Computed values

Formula, Symmetry, Case, Method, Remark, Result
cubic Al, Fm-3m, "interstitial sulfur, most favorable site, S 4-fold coordinated to Al, μ_S referenced to H2S consumed and H2 formed", RPBE on rescaled r2SCAN geometries, not checked against measurements, solution energy (without zero-point energy) 2.13 eV; solution energy (with zero-point energy from r2SCAN) 2.06 eV
non-crystalline SiOₓ of composition x = 1.75 (Si40O70 cell), -, "one He atom, at the minimum-energy site of one simulation cell, centre 3.13 Å from the closest atom of the guest-free glass, closest contact He···O = 3.12 Å", PBE0-D3(BJ) on r2SCAN+rVV10 geometries, not checked against measurements; the glass is a bond-switching model, "solution energy (from the free gas, negative if bound) -0.06 eV"
orthorhombic ZrSi2, Cmcm, "antimony-for-silicon substitution, most favorable crystallographically distinct site", PBEsol on r2SCAN geometries, not checked against measurements, solution energy (against bulk Sb and bulk Si) 0.91 eV
K atom dissolved interstitially in amorphous Ti38B25N37, -, "relaxed from the largest voids, site-averaged", r2SCAN, not checked against measurements; a learned potential made the glass, solution energy (against bulk K) 2.01 eV
hexagonal TaB2, P6/mmm, interstitial cadmium, PBEsol on r2SCAN geometries, not checked against measurements; it pushes an atom of B off its site, solution energy (against bulk Cd) 11.37 eV
hexagonal TaN, P-62m, "gallium-for-nitrogen substitution, chemical-potential range limited by precipitation of the pure elements or by vacancies forming spontaneously, without other compounds as competing phases", optB86b-vdW on r2SCAN geometries, not checked against measurements; may not be converged with the cell's size, "solution energy (Ta-rich, Ga from bulk Ga) 5.11 eV; solution energy (N-rich, Ga from bulk Ga) 7.79 eV"
trigonal Ta2C, P-3m1, interstitial beryllium, optB86b-vdW on r2SCAN geometries, not checked against measurements, solution energy (against bulk Be) 1.70 eV
Ag atom dissolved interstitially in amorphous InGaZnO4, -, "+2 charge state, Fermi level at the middle of the gap, averaged over supercells using the most stable site in each", r2SCAN+rVV10 on r2SCAN geometries, not checked against measurements; a learned potential made the glass, solution energy (against bulk Ag) 0.35 eV; solution energy (against a free Ag atom) -2.82 eV
hexagonal Pd2Si, P-62m, "indium-for-palladium substitution, lowest-energy inequivalent site, rich limits bounded by the elemental phases or spontaneous vacancy formation, competing compounds not considered", RPBE on r2SCAN geometries, not checked against measurements, "solution energy (Pd-rich, In from bulk In) 1.24 eV; solution energy (Si-rich, In from bulk In) 0.25 eV"
Ni3Si, Pm-3m, Pt on Ni's site, RPBE on r2SCAN geometries, not checked against measurements, solution energy (against bulk Pt and bulk Ni) 0.12 eV
cubic AlMo3, Pm-3n, "zirconium-for-molybdenum substitution, chemical-potential range limited by precipitation of the pure elements or by vacancies forming spontaneously, without other compounds as competing phases", PBEsol on r2SCAN geometries, not checked against measurements, "solution energy (Mo-rich, Zr from bulk Zr) 0.22 eV; solution energy (Al-rich, Zr from bulk Zr) -0.09 eV"
RhAl, Pm-3m, "Pd on Al's site, rich limits set by the pure elements or spontaneous vacancies, ignoring other compounds", PBEsol on r2SCAN geometries, not checked against measurements; may not be converged with the cell's size, "solution energy (Rh-rich, Pd from bulk Pd) -0.30 eV; solution energy (Al-rich, Pd from bulk Pd) 1.64 eV"
hexagonal Ti, P6_3/mmc, "vacancy-trapped sulfur, S coordination: 10 Ti, incl. E_f(vacancy), S source: S2 gas", r2SCAN+rVV10 on rescaled r2SCAN geometries, not checked against measurements, solution energy (without zero-point energy) -2.01 eV; solution energy (with zero-point energy from r2SCAN) -1.99 eV
cubic AlSc, Pm-3m, tungsten-for-aluminum substitution, optB86b-vdW on r2SCAN geometries, not checked against measurements, solution energy (against bulk W and bulk Al) 0.57 eV
Ta2AlC, P63/mmc, Cd on C's site, PBEsol on r2SCAN geometries, not checked against measurements, solution energy (against bulk Cd and diamond) 9.21 eV
trigonal Al3Ni2, P-3m1, "platinum-for-aluminum substitution, lowest-energy inequivalent site, rich limits bounded by the elemental phases or spontaneous vacancy formation, competing compounds not considered", r2SCAN, not checked against measurements, "solution energy (Ni-rich, Pt from bulk Pt) -0.50 eV; solution energy (Al-rich, Pt from bulk Pt) 0.57 eV"
cubic RuSi, Pm-3m, manganese-for-silicon substitution, PBEsol on r2SCAN geometries, not checked against measurements; may not be converged with the cell's size, solution energy (against bulk Mn and bulk Si) 0.88 eV
cubic W, Im-3m, substitutional rhodium, r2SCAN, not checked against measurements, solution energy (against bulk Rh) 0.99 eV
cubic Pt, Fm-3m, "vacancy-trapped bromine, Br coordination: 12 Pt, incl. E_f(vacancy), Br source: Br2 gas", r2SCAN+rVV10 on rescaled r2SCAN geometries, "not checked against measurements; run without spin, though r2SCAN would give the crystal moments", solution energy (without zero-point energy) 2.72 eV; solution energy (with zero-point energy from r2SCAN) 2.73 eV
orthorhombic Ni2Si, Pnma, "bound Cl–vacancy pair, with the vacancy on the Ni site,, most stable inequivalent Ni site, 8 Ni neighbours around Cl, a single Si moved off its own site onto an Ni site, including the vacancy formation energy, gaseous Cl2 as Cl source, Ni removed to elemental Ni", r2SCAN+rVV10 on rescaled r2SCAN geometries, not checked against measurements, solution energy (without zero-point energy) 4.77 eV; solution energy (with zero-point energy from r2SCAN) 4.79 eV
WN, Pm-3m, In on N's site, RPBE on r2SCAN geometries, not checked against measurements, solution energy (against bulk In and N2) 5.25 eV
an extra Co atom in amorphous LaAlO3, -, "charge 0, mean over cells' lowest sites", DD-PBE0 on r2SCAN geometries, not checked against measurements; a learned potential made the glass, solution energy (against a free Co atom) -1.03 eV
orthorhombic RhSi, Pnma, "tungsten-for-silicon substitution, chemical-potential range limited by precipitation of the pure elements or by vacancies forming spontaneously, without other compounds as competing phases", optB86b-vdW on r2SCAN geometries, not checked against measurements, "solution energy (Rh-rich, W from bulk W) 1.89 eV; solution energy (Si-rich, W from bulk W) 3.46 eV"
non-crystalline TiSi2O6, -, "one CO molecule, at the minimum-energy site of one simulation cell, centre 2.5 Å from the closest atom of the guest-free glass, closest contact C···Ti = 2.41 Å", r2SCAN on r2SCAN+rVV10 geometries, not checked against measurements; a learned potential made the glass; bonds of the glass change; counted from a lower form of the glass, "solution energy (from the free gas, negative if bound) -0.18 eV"